First-principles data

Compound & System & Method & Remark & Result \\
\hline
amorphous Al2O3 with 7.2 F per nm² & reaction MoO2Cl2 → MoO2Cl* + Cl* at a full inhibitor layer of aniline (bound by aniline → aniline*; 0.9 per nm²), 1.11 nm² cell, gas at 10 Pa & transition-state theory on r²SCAN+rVV10 & not checked against measurements; from a constrained structure, not a true saddle; one patch of a glass that a learned potential made; the constraint may raise the top; the slab has a lower form; with estimated vibrations & E$_{a}$(from adsorbed state, 400 °C) in the Arrhenius rate law 0.64 eV; log₁₀ of the Arrhenius prefactor for the surface reaction starting from the adsorbed state, in s⁻¹, at 400 °C 13.2; log10 of the surface reaction rate constant relative to the adsorbed state, k in s⁻¹, T = 400 °C 8.4; log₁₀ of the forward reaction rate per surface site (s⁻¹) at 400 °C, back reaction ignored 2.4 \\
cubic diamond (carbon) & Ge$_{C}$-V$_{C}$, N↑ − N↓ equivalent to 1 μB at q = -1 and 0 μB at q = -2 & DFT (r2SCAN) & such values missed their lab check & E(q = -1, R$_{eq}$ of q = -2) − E(q = -1, R$_{eq}$ of q = -1) 0.03 eV; mean number of phonons emitted (Huang–Rhys factor) on relaxing in charge state -1 from the charge -2 geometry 0.29; effective phonon energy at charge -1, -1/-2 configuration coordinate 94 meV; E(q = -2, R$_{eq}$ of q = -1) − E(q = -2, R$_{eq}$ of q = -2) 0.03 eV; mean number of phonons emitted (Huang–Rhys factor) on relaxing in charge state -2 from the charge -1 geometry 0.33; effective phonon energy at charge -2, -1/-2 configuration coordinate 105 meV \\
B-decorated Σ3 (111)[1-10] STGB of BCC W & interstitial, 1.44 solute atoms/nm² & LAK + Landauer transport & the same calculation in r2SCAN missed its lab check on pure metals' clean boundaries; may not be converged & change in specific resistance relative to the clean grain boundary -0.060 fΩ m²; specific resistance (resistance × area) 1.62 fΩ m²; average probability of electron reflection 54.4 %; conductance per area from the Landauer formula 0.3363 ×10¹⁵ S/m² \\
HfO$_{2}$/SiO$_{2}$ on strained Si$_{0.75}$Ge$_{0.25}$(001) with the in-plane lattice constant of Si & Si atom (bonded to 4 O at 1.62 to 1.64 Å; 1.8 Å into the amorphous SiO2 from the Si0.75Ge0.25/SiO2 interface at the channel's upper face) in a stack & r²SCAN ΔSCF on HSE06 geometries & atoms' shifts narrowly missed their lab check; one small model of the interface; the alloy is an ordered stand-in; the frozen core made Si's shifts 12% too large in test molecules; includes this model's interface dipole & Si 2p XPS peak shift toward higher binding energy from the average position inside the Si$_{0.75}$Ge$_{0.25}$ 3.79 eV \\
thermal ALD of Mo on Mo(110) from Mo((CH3)3CN)2(N(CH3)2)2, then HI, then H2 & doses: 10 Pa for 2 s then 100 Pa for 10 s then 100 Pa for 10 s, with 5 s purges & a mean-field microkinetic model on RPBE//rev-vdW-DF2 (worse than guessing on published processes) & this model missed its lab check; the model has no sink for the precursor's carbon, so any that stays limits growth; no growth of Mo; that may be false, as this functional puts deposition too far uphill & net GPC (Mo, 100 °C) 0.00 atoms/nm²; net GPC (Mo, 200 °C) 0.00 atoms/nm²; net GPC (Mo, 300 °C) 0.00 atoms/nm²; net GPC (Mo, 400 °C) 0.00 atoms/nm² \\
the gas-phase dissociative electron attachment e⁻ + POCl → PO⁻ + Cl & - & r²SCAN-D4//ωB97X-D3(BJ) & not checked against measurements & 0 K thermochemical limit for the reaction 2.53 eV \\
t-HfO$_{2}$ (112) slab in vacuum (P42/nmc, 8 cation layers) & indexing cell: 3.6 × 3.6 × 5.2 Å, adsorbate: O (as peroxide), coverage per face: 3 O per 36 Å² cell & r²SCAN+rVV10 & not checked against measurements; it may have no barrier to the lower form; only metastable & d_1,2 (cation layers numbered from the surface, mean of both surfaces) 1.749 Å; d_2,3 (cation layers numbered from the surface, mean of both surfaces) 1.828 Å; d_3,4 (cation layers numbered from the surface, mean of both surfaces) 1.847 Å; d_4,5 (cation layers numbered from the surface, mean of both surfaces) 1.750 Å \\
low-density non-crystalline InGaZnO$_{4}$ (mass density 5.24 g/cm³) & O atom (bonded to 1 Ga and 2 Zn at 1.88 to 2.01 Å), quenched sample no. 2, free of defects & LAK on r²SCAN geometries & such values missed their lab check; a learned potential made the glass & oxygen-17 quadrupolar coupling C_Q 3.00 MHz \\
monoclinic Hf$_{0.5}$Zr$_{0.5}$O$_{2}$, space group P21/c, doped with chromium (6.25% of cation sites) and containing 1.56% compensating oxygen vacancies & zero stress, one Hf$_{15}$Zr$_{15}$Cr$_{2}$O$_{63}$ special quasirandom structure (SQS) & r²SCAN+rVV10 & - & effective coordination number (ECN) of Cr 5.3; average bond length of Cr 1.998 Å; effective coordination number (ECN) of Hf 6.7; average bond length of Hf 2.124 Å; effective coordination number (ECN) of Zr 6.6; average bond length of Zr 2.132 Å \\
gas-phase reaction Ga(NEt2)3 → Ga(NHEt)(NEt2)2 + C2H4 & - & ωB97M(2)//PBE0-D3(BJ) & not checked against measurements & one-step activation enthalpy at 298 K 268.9 kJ mol⁻¹ \\
ring opening of adsorbed cyclo[SiSiSi] to adsorbed SiSiSi on Ru(0001) & - & r²SCAN+rVV10//rev-vdW-DF2 & not checked against measurements; an adsorbate's atoms are at most weakly bonded to each other & ΔE of reaction with adsorbates at infinite separation 0.26 eV \\
dissociative electron attachment to gas-phase MoI yielding I⁻ and Mo & - & B2GP-PLYP-D3(BJ)//ωB97X-D3(BJ) & not checked against measurements & 0 K thermochemical limit for the reaction -0.18 eV \\